Ta5NbC3 (space group P31m) by r²SCAN => density of states within about 0.2 eV of the Fermi level 0.241 states/eV per atom
Pt4ZrSTe9 (space group Cm) by rVV10 => theoretical band gap 0.00 eV
In8P3Sb5 (space group Cm), Cm order with 54% unlike pairs by PET-OMat-S (machine-learned potential) => shear modulus (Hill average) 22.48 GPa, Young's modulus (Hill average) 57.46 GPa, Poisson's ratio (Hill average) 0.278, Vickers hardness (empirical estimate) 3.395 GPa, longitudinal speed of sound in a polycrystal 3.755 km/s, transverse speed of sound in a polycrystal 2.082 km/s
Ta5VRhNi (space group P1) by optPBE-vdW => density of states within about 0.4 eV of the Fermi level 0.890 states/eV per atom
Y2CoPdC (space group P4/mmm), -1% biaxial strain in the (001) plane by PBEsol+DMFT => largest lasting moment of a d shell in the paramagnet 0.210 μB, largest instantaneous moment of a d shell 1.483 μB, mass enhancement of the quasiparticles 1.220
ZrMoSe2Te2 (space group P-3m1), on the lattice of HfZrSe2Te2 by r2SCAN+rVV10 => theoretical band gap 0.00 eV
Rb2LaYTe4 (space group P2/m) by MS1 => volume 40.2 Å³ per atom
Pt5Zn3 (space group Pbam) by r²SCAN => energy of formation -0.48 eV per atom
MnNi5Ga4 (space group P4/mmm) by HSEsol => volume 11.8 Å³ per atom
Hg3Zn2S5 (space group I-4m2), +1% uniaxial strain along [001], other dimensions held by optB88-vdW => theoretical band gap 0.32 eV
Ni5GaP (space group P4/mmm), -2% biaxial strain in the (100) plane by GGA-PBEsol => volume 10.9 Å³ per atom
La3Fe2O3P2 (space group I4/mmm), +4.5% shear strain between [100] and [001] by PBEsol+DMFT => largest lasting moment of a d shell in the paramagnet 0.242 μB, largest instantaneous moment of a d shell 1.570 μB, mass enhancement of the quasiparticles 1.261
SiSn (space group P63/mmc) by r²SCAN => energy of formation 0.49 eV per atom
BaSiP2O8 (space group C2/m), -1.6% biaxial strain in the (001) plane by HSE => volume 12.3 Å³ per atom
Ti3Ni2Cu (space group P-3m1) by GGA-PBEsol => energy of formation -0.27 eV per atom
CrPd6In (space group P4/mmm) by r²SCAN => density of states within about 0.4 eV of the Fermi level 0.816 states/eV per atom, largest spin moment on one atom 3.385 μB
ordered Bi2Se1.5Te1.5 (space group R3m), +0.8% uniaxial strain along [11-20] by HSE06+D3 => mean transverse strain -0.251 %
Rh8Ag (space group I4/mmm), on the lattice of Pt8Ag by HSE => theoretical band gap 0.00 eV
SnC (space group P-6m2) by PET-MAD-S 1.6 (machine-learned potential) => energy relative to the R3m structure 893.1 meV/atom
LaIrCoO6 (space group P312) by MACE-MPA-0 (machine-learned potential) => shear modulus (Hill average) 37.47 GPa, Young's modulus (Hill average) 101.6 GPa, elastic constant C11 172.1 GPa, elastic constant C12 93.43 GPa, elastic constant C13 90.14 GPa, elastic constant C33 164.0 GPa
Hg2Cd5S7 (space group I-4m2) by Stillinger-Weber (force field) (remark: without LO-TO splitting) => top optical phonon 381 cm⁻¹
AuIn2 (space group Fm-3m), +3.6% shear strain between [001] and [110] by GGA-PBEsol (remark: doubtful: the k-mesh, or the interpolation on it, may be too coarse) => density of states within about 0.2 eV of the Fermi level 0.347 states/eV per atom, mean Fermi velocity 11.27 10⁵ m/s
ordered ScGa2Al0.5In0.5O6 (space group C2), +2% uniaxial strain along [100] by HSE => theoretical band gap 4.47 eV
C6Cl4O2 (space group P21/c), at 3 GPa by HSE06+D3(BJ) => lowest optical phonon at the zone centre (negative if imaginary) 29.86 cm⁻¹